Simulation summary

We ran DFT (PBEsol) on CrHfCN (I-4m2) (1/1 superlattice) and found that its arithmetic mean of the Voigt and Reuss shear moduli is 166.4 GPa, its Young's modulus E in the Hill approximation is 406.0 GPa, its largest normal-mode wavenumber at the simulation cell's Brillouin-zone center is 683.4 cm^-1, its Voigt-Reuss-Hill Poisson ratio ν$_{VRH}$ is 0.220, its polycrystalline longitudinal sound velocity is 6.706 km s⁻¹ and its v$_t$ (polycrystal) is 4.019 km s⁻¹.
We ran EAM (force field) on MoPd2 (I4/mmm) and found that its arithmetic mean of the Voigt and Reuss shear moduli is 28.53 GPa, its Young's modulus E in the Hill approximation is 80.07 GPa, its single-crystal elastic constant C11 is 191.2 GPa, its single-crystal elastic constant C12 is 90.78 GPa, its single-crystal elastic constant C13 is 130.8 GPa and its single-crystal elastic constant C33 is 152.9 GPa.